crystal, space group, functional, reflectance (λ = 450 nm) [%], reflectance (λ = 550 nm) [%], reflectance (λ = 633 nm) [%], reflectance (λ = 650 nm) [%]
primitive tetragonal YRh4B4, -, r²SCAN, 53, 51, 53, 54
orthorhombic ScRuPdZn, Pmmm, r²SCAN, 52, 54, 55, 56
tetragonal TiVW, P4/nmm, r²SCAN, 51, 55, 58, 58
hexagonal AmZn5, P6/mmm, r²SCAN, 59, 57, 58, 58
Au3TiTe4, P-43m, r2SCAN+rVV10, 27, 36, 46, 46
tetragonal V4ReRu, P4/mmm, r²SCAN, 60, 60, 57, 57
orthorhombic Ca2Ag3Sn, Fmmm, r²SCAN, 63, 57, 57, 57
monoclinic Au3InAl, P21/m, r²SCAN, 75, 76, 77, 78
cubic Cs2PdAt6, Fm-3m, r2SCAN+rVV10, 19, 5, 22, 29
ScZrRu, Cmcm, r²SCAN, 51, 54, 57, 57
ZrGa, Cmcm, r²SCAN, 43, 40, 47, 47
orthorhombic Sr2Pd4Si3, Cmce, r²SCAN, 44, 52, 60, 59
orthorhombic BiSn2Te3, Immm, r2SCAN+rVV10, 76, 74, 76, 76
cubic CaAl7, Fm-3m, r²SCAN, 84, 82, 82, 82
monoclinic Ba2Pd6CuGe, C2/m, r²SCAN, 54, 51, 52, 52
tetragonal CoRh4ZnGa2, P4/mmm, r²SCAN, 54, 55, 57, 56
Y3Rh2Al9, Immm, r²SCAN, 51, 55, 59, 59
orthorhombic PdCuZn3, Pnma, r²SCAN, 48, 64, 83, 85
tetragonal LaMgRh2, P4/mmm, r²SCAN, 49, 56, 56, 55
CaMg3Zn8, P3m1, r²SCAN, 75, 75, 75, 75
monoclinic La4BiTe2S, P2/m, r2SCAN+rVV10, 29, 25, 22, 22
V3AsN, Cmcm, r²SCAN, 52, 55, 56, 55
cubic HfCoNiSn, F-43m, r²SCAN, 43, 44, 40, 43
tetragonal La2Pd4BiAs3, P-4m2, r²SCAN, 45, 47, 46, 47
tetragonal YV2Co2, I4/mmm, r²SCAN, 58, 53, 54, 55
orthorhombic Y2Ag3Zn, Pmm2, r²SCAN, 47, 71, 74, 74
monoclinic Sr2AgAs2, C2/m, r2SCAN+rVV10, 40, 41, 38, 38
rhombohedral Mg4PdAg2, R-3m, r²SCAN, 62, 75, 83, 83
Sc2Ni4Ga3, Cmce, r²SCAN, 48, 53, 58, 59
CaNiCuSi2, I-4m2, r²SCAN, 38, 36, 47, 51
BiP5, P21/m, r²SCAN, 48, 51, 51, 51
tetragonal MgRh4Zn2Sn, P4/mmm, r²SCAN, 52, 53, 51, 52